compound & case & theory & remark & electric quadrupole coupling constant C_Q of the O-17 nucleus [MHz] & quadrupole asymmetry parameter η \\
\hline
amorphous form of InGaZnO$_4$ & O atom (bonded to 1 In and 2 Ga; 2.88 Å from the defect) at an O vacancy (charge +2; the missing O was bonded to 3 In and 1 Ga; nearest metals Ga at 2.2 Å, In at 2.2 Å, In at 2.3 Å, In at 2.6 Å and Ga at 3.4 Å) & DFT (r2SCAN) & such values missed their lab check; a learned potential made the glass & 6.26 & 0.53 \\